First-principles data

Calculations on LaB2 (I4/mmm) (with the lattice vectors of LaC2) with r2SCAN (remark: without LO-TO splitting) yield a highest zone-center phonon of 1163 cm⁻¹.
Calculations on hcp metallic rhodium with PW91 (remark: without LO-TO splitting) yield a highest zone-center phonon of 247 cm⁻¹.